orthorhombic NbW3Mo6 (Amm2) was studied in r2SCAN+SOC (remark: doubtful: it includes the strain energy of another functional's geometry), where its energy of mixing from W2Mo3 and Nb2Mo3 in the I4/mmm structure equals -9.043 meV/atom.

monoclinic Be2Cd2ZnHgS6 (Cm) was studied in GW (G₀W₀@r2SCAN), where its computed band gap equals 2.51 eV.